- one O2 molecule on free-standing monolayer 1H-MoS2 with a vacancy of one Mo and three of its S neighbours (cut from the upper face), in its physisorption well on the upper side: r2SCAN+rVV10 (remark: the defect has reconstructed, with an atom moved to another site; the molecule can also react with the sheet) height of its centre of mass above the sheet's mid-plane 3.23 Å, lateral dist. from CoM to defect center 1.41 Å, molecular tilt angle relative to the sheet normal 66 deg, net charge of the molecule from Bader analysis -0.04 e, minimum O(molecule)–Mo(membrane) separation 3.63 Å, minimum O(molecule)–S(membrane) separation 3.42 Å